LiMgNiZn₃ (C2, monoclinic) | HSE | E_form -0.21 eV per atom
BaPdS₂ (I4₁/amd, tetragonal) | an optimally tuned hybrid (PBE-based) | optimally tuned short-range exact-exchange fraction 24.5 % | Wannier spread Ω of the orbital used for tuning 2.67 Å²
TlAlTiGeO₆ (C2, monoclinic) | r²SCAN | rigidity modulus 15 GPa | modulus of elasticity 34 GPa
Na14Cd3Sb4O20 (P-1) | HSE | computed band gap E_g 3.25 eV
Y₈Bi₅Sn₃Te₂₄ (Cm, monoclinic) | r²SCAN+rVV10 | mass per unit volume 6.27 g cm⁻³ | energy relative to the most stable decomposition products 60 meV atom⁻¹ | cohesion energy 3.86 eV per atom | DOS at E_F 0.26 per eV per atom
Ca₁₅Mg₆Sb₄As₂S₁₂ (P3, trigonal), neutral S vacancy (V_S) | r²SCAN+rVV10 | vacancy-induced change in total magnetic moment 1 μB
Rb₂ZnSnO₄ (Pca2₁, orthorhombic), (100) slab | r²SCAN (remark: perhaps lowered by a distortion) | surface energy σ 0.60 J/m^2
Cu3PO4 (P-3m1) | r²SCAN | volume per atom 11.4 Å³/atom
K₂Sr₂NiAs₂S₂ (Cmcm, orthorhombic) | r²SCAN | mass per unit volume 3.30 g cm⁻³ | energy relative to the most stable decomposition products 124 meV atom⁻¹ | cohesion energy 3.66 eV per atom
LiThCu₄ (Cmmm, orthorhombic) | r²SCAN | K_0 98 GPa
CaGaAlTe₄ (I4̄, tetragonal) | r²SCAN+rVV10 | mass per unit volume 4.62 g cm⁻³ | energy relative to the most stable decomposition products 71 meV atom⁻¹ | cohesion energy 3.52 eV per atom
Rb₄AsBr₃ (P2₁, monoclinic), (101̄) slab | r²SCAN+rVV10 | surface energy σ 0.19 J/m^2
Li₂PbCd₁₃Se₁₆ (I4̄2m, tetragonal) | r²SCAN | E_form -0.76 eV per atom
Ti3TaC4 (C2/m) | RPBE | ΔE_H (RPBE) -0.09 eV
In₂AsSe (P4/mmm, tetragonal) | r²SCAN | volume per atom 23.7 Å³/atom
HgTe₇ (P3₁21, trigonal) | r²SCAN+rVV10 | ⟨γ⟩_Wulff 0.28 J/m^2 | Wulff area fraction of the main facet family 52 % | equilibrium morphology flatness 1 | elongation of the Wulff polyhedron 1.59 | sphericity of the Wulff shape 0.85 | formation energy of a 5 nm nanoparticle 0.048 eV per atom
MgPt₂Al (I4/mmm, tetragonal) | r²SCAN+rVV10 | volume per atom 14.6 Å³/atom
lithium gallate (Pnma, orthorhombic) | r²SCAN+rVV10 | net magnetization 0.00 μB/atom
TaVBC (Cmcm) | GGA-PBEsol | K_0 308 GPa
ScCuBe₃Zn (P6̄m2, hexagonal), (112̄0) slab | r²SCAN | vacuum work function 4.08 eV
Hf₂TlSi₂Sb₂ (I4/mmm, tetragonal) | r²SCAN | net magnetization 0.00 μB/atom
K₃Na₉BiNb₃O₁₆ (R3m, rhombohedral), neutral O vacancy (V_O), O-rich limit | r²SCAN | ΔE_f 2.41 eV
KLaO2 (P63/mmc) | r²SCAN | mass per unit volume 4.68 g cm⁻³ | energy relative to the most stable decomposition products 9 meV atom⁻¹ | cohesion energy 5.47 eV per atom [lab value: KLaO2 (α-NaFeO2 type, R-3m): density 4.68 g/cm³ (powder, directly measured, not X-ray density)]
Ta3W8N18 (Amm2) | r²SCAN | E_form -0.68 eV per atom